DFT results

[at 0 K, the Pockels tensor] K5AuO2I2 (Pbam): largest component of the clamped Pockels tensor = 0.00 pm/V, clamped n³r/ε in the optimal direction (ε parallel to the applied field) = 0.00 pm/V, max. n³r^S = 0.00 pm/V
[DFT-r2SCAN] NiAs-type VP (P63/mmc): magnetization M = 0.00 μB/atom
[DFT-r2SCAN] O₃SrTh (R3c, #161): magnetization M = 0.00 μB/atom
[DFT-r2SCAN] CaMgTi2O6 (P21/m): atomic volume = 10.6 Å³/atom
[DFT-r2SCAN] LiNaO₄W (Cc, #9): magnetization M = 0.00 μB/atom
[DFT-HSE06] F₆GeHgRb (C2/m, #12): magnetization M = 0.00 μB/atom
[isotropic Eliashberg theory in PBEsol] InPb3 (R-3m): isotropic Migdal–Eliashberg critical temperature = 4.5 K
[DFT-r2SCAN] KNb₃O₁₂Th₂ (C2/c, #15): magnetization M = 0.00 μB/atom
[r2SCAN+rVV10] WB2O6 (Cm): atomic volume = 12.3 Å³/atom
[r2SCAN+rVV10] Br₃CaInSe (P3m1, #156): magnetization M = 0.00 μB/atom
[DFT-PBEsol] Ba₅Ga₅Pb (P6̄m2, #187): coherence length ξ of the defect-free superconductor = 688 nm, λ_ep⟨(ħω)²⟩ = 48 meV², clean-limit London penetration depth = 97 nm, Allen–Dynes logarithmic average frequency = 7.5 meV
[r2SCAN+rVV10] Cl₄Cs₂Zn (Pnma, #62): ρ = 3.50 g cm⁻³, energy relative to competing phases = -22 meV/atom, atomisation energy per atom = 3.26 eV atom⁻¹; vs experiment: density 3.329 g/cm³ (pycnometry)
[a symmetry test for piezoelectricity] Rb3TbF6 (P21/c): maximum piezoelectric energy-harvesting FOM (e31,f)²/(ε_0ε_r) = 0.0 GPa, piezoelectric d coefficient for hydrostatic loading = 0.0 pC/N, maximum shear piezoelectric coefficient = 0.0 pC/N, maximum thickness-shear mode (TSM) coupling k² = 0.0 %
[derived from G0W0@r2SCAN] Br₃In (C2/m, #12), gap: G0W0, wavelength: 230, thickness: 500: one-shot GW band gap = 4.61 eV
[DFT-r2SCAN] BaPaNi2P2 (P-3m1): ρ = 7.84 g cm⁻³, atomisation energy per atom = 5.17 eV atom⁻¹, N(E_F) = 0.62 per eV per atom
[DFT-r2SCAN] Hg2Cd (P6/mmm), wavelength: 708, thickness: 10: smallest principal value of ħω_p = 6.32 eV, reflectance at 708 nm = 57 %, plasmonic quality factor −ε_1/ε_2 at 708 nm = 0.57, lightness in CIE L*a*b* colour space = 86, CIELAB a* = -4, color coordinate b* = -4